Simulation summary

At the B3LYP-D4/C-PCM level, the reaction of HF with Si(OH)3–OSi(OH)3 (model compound for SiO2) that cleaves the Si–O linkage in aqueous solution (associative attack at 1 molar etchant, with 2 more water molecules included explicitly) (remark: this method missed its lab check) shows a Gibbs energy change at 25 °C on going from the structure at the foot of the ωB97M-V barrier to the one at its top of 61.9 kJ mol⁻¹.

According to B3LYP-D4/C-PCM, Si-C bond breaking by HF in the water-solvated Si(CH3)(OH)2-CH3 cluster model of a low-permittivity organosilicate (3 additional explicit water molecules, 1 M etchant, dissociative pathway) (remark: this method missed its lab check) has a Gibbs energy change at 25 °C on going from the structure at the foot of the ωB97M-V barrier to the one at its top of 161.6 kJ mol⁻¹.

At the B3LYP-D4/C-PCM level, Si-O bond breaking by acid hydrolysis (H3O⁺, aqueous) in the Si(OH)3-OSi(OSiH3)3 cluster model of SiO2 (associative attack at 1 molar etchant, with 3 more water molecules included explicitly) (remark: this method missed its lab check; probably too high, as the hydronium must stay beside the bond) shows a Gibbs energy change at 25 °C on going from the structure at the foot of the ωB97M-V barrier to the one at its top of 92.7 kJ mol⁻¹.

At the B3LYP-D4/C-PCM level, the aqueous cleavage of the Si-O bond of Si(OH)2-O in the ring Si(OH)2O(SiH2O)4 (a cluster model of SiO2) by HF with HCl (reactants plus 3 explicit H2O, preformed etchant complex conc. 1 M, associative mechanism) (remark: this method missed its lab check) shows a Gibbs energy change at 25 °C on going from the structure at the foot of the ωB97M-V barrier to the one at its top of 64.9 kJ mol⁻¹.

According to B3LYP-D4/C-PCM, OH⁻ attack on SiH(GeH3)(OH)–H (molecular model of SiGe) in water with rupture of the Si–H bond (associative attack at 1 molar etchant, with 3 more water molecules included explicitly) (remark: this method missed its lab check) has a Gibbs energy change at 25 °C on going from the structure at the foot of the ωB97M-V barrier to the one at its top of 65.5 kJ mol⁻¹.

According to B3LYP-D4/C-PCM, Si(NH2)2F-N(SiH3)2 + HO2⁻ (O-O intact) in aqueous solution, Si-N bond cleavage (silicon nitride cluster model) (associative attack at 1 molar etchant, with 3 more water molecules included explicitly) (remark: this method missed its lab check; probably overstates the barrier, as another protonated group would leave first; ωB97M-V's Si-N barriers are far below those from measured etch rates) has a Gibbs energy change at 25 °C on going from the structure at the foot of the ωB97M-V barrier to the one at its top of 73.5 kJ mol⁻¹.

At the B3LYP-D4/C-PCM level, the aqueous cleavage of the Si-C bond of SiF3-CH3 (a cluster model of a low-k organosilicate) by F⁻ (6 further explicit waters, etchant at 1 mol/L, associative path) (remark: this method missed its lab check) shows a Gibbs energy change at 25 °C on going from the structure at the foot of the ωB97M-V barrier to the one at its top of 139.3 kJ mol⁻¹.

According to B3LYP-D4/C-PCM, the aqueous cleavage of the Si-Cl bond of Si(SiH3)3-Cl (a cluster model of silicon after a halogen's etch) by OH⁻ (4 further explicit waters, etchant at 1 mol/L, associative path) (remark: this method missed its lab check; rough, as its top isn't a saddle) has a Gibbs energy change at 25 °C on going from the structure at the foot of the ωB97M-V barrier to the one at its top of 36.1 kJ mol⁻¹.